Computed values

PBEsol predicts that Br on O's site in wurtzite ZnO (P63mc) (charge +1) has a Br–Zn distance to the 3 nearest Zn neighbors of 2.42 Å, a Br–Zn bond-stretching force constant (3 nearest Zn neighbours) of 4.1 eV/Å², a separation between bromine and its 4th closest neighboring zinc atom of 2.48 Å and a k_stretch(Br–Zn) for the 4th nearest Zn of 3.1 eV/Å².